Calculated properties

r2SCAN predicts that N on O's site in amorphous InGaZnO4 (charge +1, as N bonded to an O, with O bonded to Ga at 1.90 Å, Zn at 2.11 Å, In at 2.26 Å, and N bonded to Ga at 2.01 Å, Zn at 2.02 Å, In at 2.16 Å) (remark: a learned potential made the glass) has a length of the O–N bond of 1.581 Å, a highest harmonic vibrational frequency of the defect atoms (host fixed) of 725 cm⁻¹, a Bader charge q_Bader of that O of -0.94 e and a Bader charge q_Bader of that N of -0.88 e.
HSE06 predicts that an Au substitutional next to C in an interstitial position in diamond cubic Si (Fd-3m, cubic) (charge 0, spin 3/2, about Cs symmetry, nucleus: Si with 3 Si at 2.34 to 2.35 Å and 1 Au at 2.49 Å, 5.06 Å from the atom with the most spin, mean of 2 alike) (remark: a state with opposed spins is lower; the ground state is unsure; the isotropic part lacks core polarization) has a ²⁹Si HFC Axx (principal value of smallest magnitude) of -34.3 MHz, a ²⁹Si principal hyperfine coupling constant (intermediate in magnitude) of -34.6 MHz and a largest-magnitude principal value of the ²⁹Si hyperfine tensor of -66.8 MHz.
harmonic transition-state theory on r2SCAN+rVV10//rev-vdW-DF2 gives the reaction Ru(cymene)(chd)* → Ru(cyclo[C(C(CH3)2)CHCHC(CH3)CHCH])(chd)* + H* on Ru(0001) precovered with 0.6 cymene per nm² (1.59 nm² cell, chd: 1,3-cyclohexadiene, cymene: p-cymene) (remark: the same calculation in rev-vdW-DF2 missed its lab check on clean surfaces' barriers; any barrier to entering the layer is left out; may be too fast, as any rise to the separated fragments isn't counted) a log10 of the unblocked reaction probability per gas-surface encounter at 300 °C (no blocking by the layer) of 0.0.
r2SCAN predicts that Ba on Hf's site next to interstitial H in monoclinic HfO2 (P21/c) (charge -3, C1 symmetry, local vibrational mode: the 2nd highest of 3) (remark: may depend on the cell's size and k-points) has a H→D isotope shift of the defect's harmonic vibrational frequency of -356.1 cm⁻¹ and a harmonic H/D frequency ratio with the defect's H replaced by D of 1.379.
ωB97M-V//ωB97X-D3(BJ) gives the gas-phase dissociative electron attachment e⁻ + GaH3(SMe2) → GaH2(SMe2)⁻ (as loosely held pieces) + H (remark: not checked against measurements) a reaction threshold energy from thermochemistry at 0 K of 2.62 eV.
r2SCAN + transition-state theory predicts that H interstitial in an amorphous Ga-Zn mixed oxide (Ga:Zn = 1:1 by moles of metal) (sample #1, 162 atoms) (remark: a learned potential made the glass; the activation energy is too high, to judge by measurements) has a log10 D (cm²/s) at 100 °C, EF at the CBM, with trapping in charge state -1 of -16.7, a log10 D (cm²/s) at 200 °C, EF at the CBM, with trapping in charge state -1 of -13.4, a log10 D (cm²/s) at 300 °C, EF at the CBM, with trapping in charge state -1 of -11.2 and a log10 D (cm²/s) at 400 °C, EF at the CBM, with trapping in charge state -1 of -9.7.
r2SCAN+rVV10 gives COS precursor or reactant on an unpassivated cubic TaN (100) surface, distorted (associative (non-dissociative) adsorption at 0.65 nm⁻²) (remark: the thin slab distorts; the surface is metastable, as it has a lower form; a bond of the surface opens) a shortest S-Ta bond length between adsorbate and surface of 2.37 Å, a shortest C-Ta bond length between adsorbate and surface of 2.32 Å, a shortest O-Ta bond length between adsorbate and surface of 1.94 Å, a shortest C-N bond length between adsorbate and surface of 1.42 Å, a largest Δd(C-O) on adsorption of 0.247 Å and a largest Δd(S-C) on adsorption of 0.236 Å.
ωB97X-D3(BJ) predicts that gaseous CClBrI2⁻ (doublet, anion of: bromochlorodiiodomethane) has an integrated spin density on the Cl atom (Hirshfeld partitioning) of 0.06, an integrated spin density on the Br atom (Hirshfeld partitioning) of 0.06, a lowest Hirshfeld atomic spin density among the I atoms of 0.08 and a maximum Hirshfeld atomic spin population for I of 0.43.
rev-vdW-DF2//r2SCAN+rVV10 gives H2Se adsorbate on a hydroxylated TiO2(001) anatase surface with a terminal OH coverage of 4.7 per nm² (associative (non-dissociative) adsorption at 0.78 nm⁻²) (remark: not checked against measurements; the real surface's reconstruction is left out) a ΔE_ads (negative means binding) of -0.40 eV.
HSE06 gives Rh5Ga2As (Pbam, orthorhombic) (geometry optimized at the r²SCAN level, axis convention c < a < b) a (ρ₀λ)_a, constant mean free path of 19.6 ×10⁻¹⁶ Ω m², a product of bulk resistivity and electron mean free path for current along b, with constant mean free path of 23.9 ×10⁻¹⁶ Ω m², a (ρ₀λ)_c, constant mean free path of 15.0 ×10⁻¹⁶ Ω m² and a ρ0λ from the directionally averaged conductivity in the constant-mean-free-path approximation of 18.8 ×10⁻¹⁶ Ω m².
harmonic transition-state theory on optB88-vdW//rev-vdW-DF2 gives the reaction C2H4* → 2 CH2* on Mo/N-terminated β-Mo2N(001) (remark: the same calculation in rev-vdW-DF2 missed its lab check on barriers) a log₁₀ of the forward rate constant kf (s⁻¹) at 200 °C of -1.9, a log₁₀ of the forward rate constant kf (s⁻¹) at 300 °C of 0.8, a log₁₀ of the forward rate constant kf (s⁻¹) at 400 °C of 2.7, a log10 of the backward rate constant in site⁻¹ s⁻¹ at 300 °C and unit coverages of 0.4 and a log₁₀ of the surface reaction probability per collision from the gas phase at 300 °C of -3.2.
RPBE predicts that chlorine at the coincidence-lattice interface of molybdenum (110) with the titanium-terminated (111) face of TiN (one solute per 0.98 nm² of interface, lattice-matched at 14:13 surface cells with a 0.8° twist, mismatch strain of 0.2% and -2.7% taken up by TiN) (remark: the same calculation in r2SCAN missed its lab check; an idealized interface, with no sites tried inside the TiN) has a solute-induced change in the work of separation per solute atom in the Rice-Wang model, solute on the Mo side after fracture (negative = embrittling) of -4.54 eV.
r2SCAN predicts that InP (F-43m, cubic) ([210] tensile deformation with full transverse and shear relaxation) has an elastic strain energy per atom under a tensile strain of 15% of 125.5 meV/atom, an elastic strain energy per atom under a tensile strain of 17.5% of 164.6 meV/atom, an elastic strain energy per atom under a tensile strain of 20% of 206.2 meV/atom, an elastic strain energy per atom under a tensile strain of 22.5% of 249.1 meV/atom, an elastic strain energy per atom under a tensile strain of 25% of 292.0 meV/atom and an elastic strain energy per atom under a tensile strain of 26.2% of 312.8 meV/atom.
ωB97M-V//ωB97X-D3(BJ) predicts that gaseous AsCl2(NCO) (name: dichloro(isocyanato)arsine) has an As 4p character of the excess-electron orbital in the relaxed anion of 72 %, a Cl 3p character of the excess-electron orbital in the relaxed anion of 16 % and a r.m.s. radius of the attached electron's orbital in the geometry-optimised anion of 1.9 Å.
r2SCAN predicts that amorphous Al2O3 with one added Ge atom (lowest-energy site per supercell, averaged over supercells) (remark: not checked against measurements; a learned potential made the glass) has a (4+/2+) charge transition level above the VBM of 0.98 eV and a (2+/0) charge transition level above the VBM of 2.93 eV.
CCSD(T)//PBE0-D3(BJ) gives the gas-phase reaction TeHF → Te + HF (remark: not checked against measurements; spin-orbit coupling is treated only roughly) a reaction enthalpy ΔHr at T = 298 K of 32.5 kJ/mol.
RPBE on rescaled r2SCAN geometries predicts that a free-standing 0.9 nm thick (010) film of PtSi (Pnma) (5 atomic layers, 300 K, current along [100]) (remark: not checked against measurements) has a ballistic Landauer conductance per width of 4.41 G₀/nm, an area-specific ballistic conductance G_bal/A of 0.374 ×10¹⁵ S/m², a (G_bal/A)/(G_bal/A)_bulk of 0.861 and a CRTA conductivity divided by the bulk value at identical τ of 0.571.
a mean-field microkinetic model on optB88-vdW//rev-vdW-DF2 (worse than guessing on published processes) gives thermal-mode ALD of WSi2, step 1 WOF4, step 2 Si3H8, on the Si-terminated tetragonal WSi2(112) growth surface (doses: 10 Pa for 2 s then 100 Pa for 10 s, with 5 s purges) (remark: this model missed its lab check; some by-products' volatility is assumed; saturation is unsure, as dense layers rebuild the surface; no growth of WSi2, with solid SiO2 favoured; that may be false, as this functional puts deposition too far uphill) a net Si GPC at 100 °C of 0.00 atoms/nm², a net W GPC at 100 °C of 0.00 atoms/nm², a net Si GPC at 300 °C of 0.00 atoms/nm², a net W GPC at 300 °C of 0.00 atoms/nm², a net Si GPC at 400 °C of 0.00 atoms/nm² and a net W GPC at 400 °C of 0.00 atoms/nm².
r2SCAN ΔSCF on r2SCAN+rVV10 geometries gives a surface Zn atom (bonded to 4 O; 1.3 Å below the adsorbate-free surface's top heavy atom) beside the adsorbed product of the step OH* + CF3COOH → O2CCF3* + H2O on hydroxyl-terminated wurtzite ZnO(0001) with bridging OH at a surface density of 5.6 nm⁻² (adsorbed at an areal density of 0.92/nm²) (remark: its lab check passed, but had no case like this; the slab has an unscreened polarization field; the slab's own field lowers the top's lines by roughly 0.2 eV against the substrate's; its calibration, in a metal, may not carry over; the product may have lower forms) a Zn 2p3/2 binding energy (referenced to the vacuum level of the adsorbate-free surface, calibrated to one measured line) of 1024.73 eV.
HSE06 ΔSCF on r2SCAN+rVV10 geometries predicts that a Sn atom (in C8H26N4Sn; bonded to 4 N, and to O of the surface) of reacted Sn(NMe2)4 (turned into C8H26N4Sn (with H2 from the slab, on O)) on α-quartz SiO2(0001) with 9.7 geminal silanols per nm² (coverage 0.70 per nm²) (remark: its lab check passed, but had no case like this; its calibration, in a metal, may not carry over; other products may be lower) has a Sn 3d5/2 binding energy (referenced to the vacuum level of the adsorbate-free surface, calibrated to one measured line) of 493.16 eV.
PBEsol gives coherently strained Fe on Au(110) (remark: the same calculation in r2SCAN+rVV10 missed its lab check on wetting; a form with a torn or sheared substrate is lower) a formation energy per atom of monolayer 1 relative to the unstrained bulk metal (negative = wetting) of 1.05 eV, an areal energy cost of depositing the first monolayer from the bulk metal (negative if favorable) of 1.43 J/m² and a cohesive energy per atom of the first monolayer on the substrate, including film–substrate bonding, vs. free atoms (positive = bound) of 4.60 eV.
ωB97M-V//ωB97X-D3(BJ) predicts that the gas-phase abstraction Ru(EtCp)(dmpd) + CH3 → Ru(CH3C(CH2)CHC(CH2)CH2)(EtCp) + CH4 (dmpd: 2,4-dimethylpentadienyl) (remark: this method missed its lab check on transition metals' reaction enthalpies) has an enthalpy change of the reaction at 298 K of -42.3 kJ/mol, a molar Gibbs energy change on reaction at 100 °C and a pressure of 1 bar of -42.1 kJ/mol, a molar Gibbs energy change on reaction at 200 °C and a pressure of 1 bar of -41.3 kJ/mol, a molar Gibbs energy change on reaction at 300 °C and a pressure of 1 bar of -40.3 kJ/mol and a molar Gibbs energy change on reaction at 400 °C and a pressure of 1 bar of -39.1 kJ/mol.
rev-vdW-DF2 gives the decomposition of SiH3Cl* into SiH2Cl* and H* over the Mo/Si-terminated (110) facet of MoSi2 in its tetragonal phase (remark: this method missed its lab check; it probably has a faster way to split) an activation barrier relative to the adsorbed reactant of 0.18 eV and an Ea,app (from the gas-phase reactant) of -1.43 eV.
RPBE on rescaled r2SCAN geometries predicts that the F-S pair (F on Cu's site and S on Cu's site) in Cu (Fm-3m) (108-site supercell) (remark: not checked against measurements; the two sharing one site, which wasn't tried, may be lower; only an order of magnitude, with no vibrational entropy) has a log₁₀ Keq for the pairing reaction X + Y ⇌ XY at 100 °C (dilute limit, concentrations normalized per host atom) of 5.2 and a log₁₀ Keq for the pairing reaction X + Y ⇌ XY at 400 °C (dilute limit, concentrations normalized per host atom) of 2.9.